DFT results

hybrid DFT (HSE06) gives a (010)-oriented TiPtSi<sub>2</sub> surface (Pmn2<sub>1</sub>, #31) (11.1 Å film) an electronic density of states near the Fermi level (within about 0.2 eV) of 0.516 states/eV per atom.
hybrid DFT (HSE06) predicts that a neutral vacancy on the Au sublattice in Au<sub>3</sub>Ag (P6<sub>3</sub>/mmc, #194) (24-atom cell) has an electronic density of states near the Fermi level (within about 0.4 eV) of 0.210 states/eV per atom.
RPA@r2SCAN gives V3WIr4 (Imm2) an excess enthalpy over a mechanical mixture of Cmmm VIr and Cmmm WIr of -2.865 meV/atom.
MS-B86bl predicts that a substitutional P impurity at the Te site in CdZn<sub>2</sub>S<sub>2</sub>Te (Imm2, #44) (1 in 5) has a calculated maximum bandgap in the neighbourhood of the Fermi energy of 0.441 eV and a calculated energy gap between occupied and unoccupied states of 0.140 eV.
MACE-MPA-0 (machine-learned potential) gives CuNiZn<sub>2</sub>Si (P2/m, #10) a Debye temperature from elastic constants of 384.1 K.
DFT (r2SCAN) gives a neutral Mo-on-Ta antisite (next to 10 Mo and 4 Ta) in Ta<sub>3</sub>Mo<sub>5</sub> (I4mm, #107) (32-atom cell) (remark: doubtful: the result may have an error that comes from the set-up or the analysis) an average displacement of first-nearest-neighbor atoms away from the defect site of -0.014 Å.
DD-r2SCANH gives Cs<sub>2</sub>GeP<sub>2</sub> (Ibam, #72) a calculated maximum bandgap in the neighbourhood of the Fermi energy of 2.438 eV and a calculated energy gap between occupied and unoccupied states of 2.438 eV.
r2SCAN+rVV10 predicts that a (100)-oriented YCo<sub>2</sub>Ge<sub>2</sub> surface (I4/mmm, #139) (3.9 Å film) has a surface energy γ of 2.02 J/m2.
HISS gives a (0001)-oriented Ta<sub>5</sub>W<sub>2</sub> surface (R-3m, #166) (19.5 Å film) (remark: doubtful: it includes the strain energy of another functional's geometry) a surface energy γ of 3.84 J/m2.
hybrid DFT (HSE06) gives the (100) surface of YGe (Pnma) (7.9 Å film) an E<sub>vac</sub> − E<sub>F</sub> of 2.41 eV.
DFT (r2SCAN) gives PtCoGe (P3m1, #156) (remark: doubtful: it relaxed to a cell whose proportions differ from the given one's by over 8%) a wavenumber of the lowest-lying optical phonon at the Brillouin zone centre (negative if imaginary) of 80.19 cm-1.
hybrid DFT (HSE06) gives Pt<sub>2</sub>AgCu<sub>4</sub> (R3m, #160) (remark: doubtful: it includes the strain energy of another functional's geometry) a ΔH<sub>f</sub> of -0.09 eV/atom.
DFT (LDA) gives a (100)-oriented BaY<sub>2</sub>O<sub>2</sub> surface (I4/mmm, #139) (7.9 Å film) an E<sub>vac</sub> − E<sub>F</sub> of 1.48 eV.
vdW-DF3-opt2 predicts that a (100)-oriented Cd<sub>3</sub>Hg<sub>2</sub>SeTe<sub>4</sub> surface (Imm2, #44) (9.1 Å film) has an EA of 4.46 eV.
PBEsol+DMFT gives a substitutional Fe impurity at the Al site in monoclinic AlNbO<sub>4</sub> (C2/m, #12) (25% Fe) a long-time d-shell moment in the paramagnet (maximum over sites) of 4.675 μB and a largest instantaneous d-shell magnetic moment of 4.705 μB.
MACE-MPA-0 (machine-learned potential) predicts that La4N2O (R-3m) has a C11 of 144.2 GPa, a C12 of 54.37 GPa, a C13 of 41.28 GPa, a C33 of 114.7 GPa and a C44 of -7.66 GPa.